DFT results

compound	symmetry	case	functional	remark	result
ZnCd3Te4	P3m1, no. 156	-	r2SCAN+D3(BJ)-ATM	-	V/N 33.1 Å^3/atom
GaAlSeS	P3m1	-	evGW0@r2SCAN	-	calculated band gap Eg 2.45 eV
ScHfCo4	F-43m, no. 216	-	WC	-	D(E) averaged from about 0.2 eV below to about 0.2 eV above EF 1.126 states/eV per atom
Mg2ZnCdTe4	Pm, no. 6	-	AM05	-	calculated band gap Eg 1.56 eV
Pb2SSe	C2/m	-3% biaxial strain in the (001) plane	r²SCAN	-	V/N 27.0 Å^3/atom
Cd3SSe2	C2/m, no. 12	-	PET-OMat-S (machine-learned potential)	-	heat of formation -0.49 eV per atom
Ta2FeCoNi4	Cmmm, no. 65	-	EAM (force field)	-	V/N 12.0 Å^3/atom
PbSc2RuO6	R3, no. 146	+2% isotropic strain within the (0001) plane	SevenNet-l3i5 (machine-learned potential)	without LO-TO splitting	highest-frequency Γ mode without LO–TO splitting 565 1/cm
Ca2YCu3	P4/mmm, no. 123	in the Ca2YZn3 lattice	GGA-PBEsol	doubtful	Drude plasma frequency for light polarized along c 3.829 eV
Y2In2GaN5	R-3m, no. 166	-	r²SCAN	without LO-TO splitting	highest-frequency Γ mode without LO–TO splitting 599 1/cm
PtPdSn	C2/m, no. 12	-	GGA-PBEsol	-	D(E) averaged from about 0.2 eV below to about 0.2 eV above EF 0.475 states/eV per atom; VRH shear modulus G 38.78 GPa; Young's modulus (Voigt–Reuss–Hill average) 107.9 GPa; ν_VRH 0.391; longitudinal sound speed in the polycrystalline material 3.941 km/s; speed of sound (shear waves, polycrystal) 1.670 km/s
Ba2MgO3	Immm, no. 71	-	BEEF-vdW	-	electron band mass 0.55 m0